We ran DFT-r2SCAN on potassium trifluorostannate(II) in P1̄ and found that its r²SCAN bandgap excluding SOC is 3.73 eV.

We ran r²SCAN with spin–orbit coupling on tellurium dioxide in Fdd2 and found that its spin-splitting energy ΔE (VB) is 6 meV, its conduction-band spin splitting Δc is 6 meV and its CB spin-splitting coefficient α is 0.18 eV Å.

When BaSr₄Ca₁₅ in P4/mmm is calculated with DFT-r2SCAN, the fractional change in magnetic moment per fractional change in volume is 0.26 and the B is 15.5 GPa.

When SrYTe₂ in R3̄m is calculated with r²SCAN+rVV10, the plasma energy ħω_p is 3.90 eV, the r.m.s. Fermi speed is 6.63 ×10⁵ m/s, the ρ0λ product is 22.1 ×10⁻¹⁶ Ω m², the lowest Drude plasma frequency is 3.25 eV, the maximum plasma energy ħω_p is 4.19 eV and the resistivity × MFP along the best axis is 19.3 ×10⁻¹⁶ Ω m².